Computed values

## Co1 Ni7 Si8 (space group No. 2)
PBEsol results
shear modulus: 88 GPa
E-modulus: 230 GPa

## Cu5 Rh3 (space group No. 166)
r2SCAN, from the Fermi surface results
mean free-carrier plasma frequency ω<sub>pl</sub>: 5.21 eV

## C6 Nb5 Ta1 (space group No. 12)
r2SCAN results
ρ: 8.84 g/cm³
energy relative to competing phases: 9 meV atom⁻¹
cohesive energy per atom: 7.78 eV per atom
DOS(E<sub>F</sub>): 0.36 per eV per atom

## Ta11 V4 (space group No. 136), (301) slab
r2SCAN results
vacuum work function: 3.91 eV